DFT results

| Compound | Method | Remark | Energy at the step's foot relative to the terrace [eV] |
|---|---|---|---|
| single Ir adatom at a B-type step on Ir(111) with Mn in every other edge site | r²SCAN+rVV10 | the adatom is metastable, as it's lower once it enters or rearranges the surface; the added element's arrangement is assumed | -1.042 |
| a single Cu adatom at an A step (with a square microfacet), with Bi in every second site of its edge, of Cu(111) | GGA-PBEsol | the adatom is metastable, as it's lower once it enters or rearranges the surface; the added element's arrangement is assumed | -0.509 |
| single Ru adatom at a B step of stepped Ru(0001) (triangular microfacet, every third step-edge site being Ti) | GGA-PBEsol | the adatom is metastable, as it's lower once it enters or rearranges the surface; functionals disagree on its spin; the added element's arrangement is assumed | -0.641 |